| formula | space group | system | theory | remark | result |
|---|---|---|---|---|---|
| a-In–Ga–Zn–O with cation ratio In:Ga:Zn = 1:3:2 | - | O vacancy with one H 3.9 Å away (charge 0; as H on metal; the missing O was bonded to 2 Ga and 1 Zn; the metals nearest to the vacant site are Zn at 1.4 Å, Ga at 1.9 Å, Ga at 2.3 Å, Zn at 3.1 Å and Zn at 3.7 Å) | LAK on r²SCAN geometries | not checked against measurements; a learned potential made the glass; this form is never the stable one in HSE06 | rms width of the whole ESR spectrum from In, Ga and H hyperfine coupling 55.9 mT; RMS field spread σB of the whole In, Ga and H EPR hyperfine pattern about its center of gravity (largest single-nucleus contribution excluded) 3.9 mT; spin participation ratio (as a fraction of a cell of about 170 atoms) 0.045 |
| γ-polytype InSe (R3m) where Si occupies 3.12% of the In sites, dopant density 5.3 × 10²⁰ cm⁻³ | - | bulk layered material, dopants in the neutral charge state, periodically repeated, on the site beside 3 Se and 1 In above the midplane of its layer (along z), pristine-host r2SCAN+rVV10 cell, 3m point symmetry, without SOC | TASK on r²SCAN+rVV10 geometries | not checked against measurements; another form is close in energy, and other methods may prefer it | band velocity at EF normalised to the undoped value after correction for band folding by the dopant array 0.89; fraction of spectral weight remaining in the unfolded band at the Fermi surface (FS) 85 %; Si-derived fraction of the band at the Fermi level EF 2.8 %; pre-doping band weight on the replaced atom at EF 1.3 % |
| interstitial H in amorphous In-W oxide (In:W = 14:1) | - | - | HISS | a learned potential made the glass; not checked against measurements; single trapped electrons weren't searched, and may be lower in hybrids; some of its traps are shallow in r2SCAN, and may ionise in a larger cell | standard deviation of the ε(+1/-1) transition level across defect sites 0.17 eV; standard deviation over sites of the transition level ε(+1/-1), including any exothermic hop at each charge 0.15 eV |
| NH2 on the fully Ge–H terminated Ge(111) surface | - | coverage 0.80 per nm², reacted: NH3 (with H from the surface, unbound) | HSE06-D3//r²SCAN+rVV10 | not checked against measurements; other products may be lower | reactive adsorption energy relative to the gas-phase molecule (negative = exothermic) -1.95 eV |
| HfO2:Er (Pca2₁, 6.25% cation-site substitution, 1.56% of O sites vacant for charge balance) | - | film orientation (111), biaxial strain -2%, one Hf30Er2O63 SQS, switching path: uniform, polar ↔ spacer layer swap | HSE06 on r²SCAN+rVV10 geometries | not checked against measurements | energy barrier for polarization reversal 51.0 meV per formula unit |
| amorphous Ga-Zn oxide (Ga:Zn = 1:5) | - | O atom (bonded to 4 Zn; to 5 Zn without the defect; 3.28 Å from the defect) at interstitial H (charge -1; as a hydroxyl; nearest metals Zn at 2.4 Å, Zn at 2.5 Å, Zn at 2.6 Å, Zn at 2.6 Å and Zn at 2.8 Å) | DFT (r2SCAN) | not checked against measurements; a learned potential made the glass; it may ionize in a larger cell; metals trap two of the electrons, and in HSE06 such forms are almost never as stable as charge +1; includes a lasting rearrangement of the glass; without the cell's charged background, about 0.2 eV higher per unit of positive charge; with the core hole its sign may differ | initial-state contribution to the O 1s binding energy shift from the average over O atoms in the defect-free film -0.31 eV; O 1s binding energy shift in the initial-state approximation, relative to the same atom without the defect -0.33 eV |
| the intermediate in the aqueous cleavage of the Si-O bond of Si(OH)3-OAl(OH)3⁻ (a cluster model of a silicate of Al) by acid hydrolysis with H3O⁺ | - | 3 further explicit waters, etchant at 1 mol/L, associative path; at this point: adduct | B3LYP-D4/C-PCM | - | Si–O distance to the leaving group 1.779 Å |
| ordered Hf0.5Zr0.5O2 | Pc, no. 7 | substitutional carbon impurity at the oxygen site next to a substitutional lanthanum impurity at the zirconium site, polar orthorhombic phase, Hf and Zr in alternate (001) planes, charge +1, at a 4-fold site of O, C1 symmetry, atom: the defect's C, with 2 O, 2 Hf, 1 Zr and 1 La as neighbours | DFT (r2SCAN) | the structure may be metastable in r2SCAN | Einstein wavenumber ν̃_E in the stiffest direction with the remaining atoms held fixed 782 cm-1; middle principal Einstein frequency of the atom with the rest of the lattice held fixed 665 cm-1; Einstein wavenumber along the softest principal axis (all other atoms fixed) 517 cm-1 |
| amorphous indium gallium oxide with an atomic In:Ga ratio of 3:1 | - | O atom (bonded to 4 In; 3.76 Å from the defect) at interstitial H (charge -1; as H on metal; nearest metals Ga at 1.6 Å, In at 2.3 Å, In at 3.0 Å, Ga at 3.4 Å and In at 3.5 Å) | HSE06 on r²SCAN geometries | such values missed their lab check; a learned potential made the glass; usually not the lowest form at this charge; includes a lasting rearrangement of the glass | C_Q(¹⁷O) -3.10 MHz |
| hydroxylated (-111) surface of monoclinic ZrO2 with 4.5 bridging OH groups per nm² | - | F atom (bonded to Xe) of intact adsorbed XeF2, coverage = 0.75/nm2 | r²SCAN+rVV10 | at best metastable, as a reacted form is lower | length of the F–Xe bond 1.97 Å; height above the topmost non-hydrogen atom of the adsorbate-free surface 2.6 Å |
| Al3Ir | P63/mmc, no. 194 | freestanding 0.85 nm (11-20) film, 4-layer slab at 300 K, current in the [1-100] direction | DFT (r2SCAN) | not checked against measurements | ballistic conductance normalised to width 5.14 G₀/nm; area-specific ballistic conductance G_bal/A 0.466 ×10¹⁵ S/m²; per-area ballistic conductance ratio (G/A)/(G/A)_bulk 1.99; ratio of electrical conductivity to that of the bulk for a common constant relaxation time 1.95 |
| gas-phase ion-pair formation e⁻ + PdCp(NH2) → PdCp⁺ + NH2⁻ + e⁻ | - | - | CCSD(T)//ωB97X-D3(BJ) | not checked against measurements; some of this molecule's thresholds have a large triples correction | 0 K thermochemical threshold energy 8.70 eV |
| Si | - | substitutional gold impurity next to a substitutional indium impurity, charge -1, spin 1/2, about Cs symmetry, nucleus: Si with 4 Si at 2.35 to 2.37 Å, 2.36 Å from the atom with the most spin, mean of 2 alike | DD-PBE0 on HSE06 geometries | - | spin density integrated over the atom's Voronoi cell 0.035 electrons |
| Ga3AlP4 | P-43m | Ti on Ga's site, an ordered alloy | hybrid DFT (HSE06) | - | distance between Ti and its nearest neighbor P in the +1 charge state 2.38 Å; Ti displacement from the ideal lattice site, charge state +1 0.02 Å; distance between Ti and its nearest neighbor P in the -1 charge state 2.46 Å; Ti displacement from the ideal lattice site, charge state -1 0.01 Å |
| a-In–Ga–Zn–O with cation ratio In:Ga:Zn = 2:1:3 | - | O atom (bonded to 2 In and 1 Zn; 3.44 Å from the defect) at an O vacancy (charge +2; the missing O was bonded to 1 Ga and 3 Zn; nearest metals Zn at 2.2 Å, Ga at 2.2 Å, Zn at 2.2 Å, Zn at 2.6 Å and Ga at 3.2 Å) | DFT (r2SCAN) | not checked against measurements; a learned potential made the glass; includes a lasting rearrangement of the glass; without the cell's charged background, about 0.2 eV higher per unit of positive charge; with the core hole its sign may differ | initial-state contribution to the O 1s binding energy shift from the average over O atoms in the defect-free film -0.40 eV; O 1s binding energy shift in the initial-state approximation, relative to the same atom without the defect 0.13 eV |
| Ni(Me-amd) adsorbed on Al-terminated NiAl(100) | - | Me-amd: N,N'-dimethylacetamidinate | r²SCAN+rVV10//rev-vdW-DF2 | the same calculation in rev-vdW-DF2 missed its lab check | formation energy ΔEf with respect to solid nickel and gaseous CH4, NH3 and H2 2.20 eV |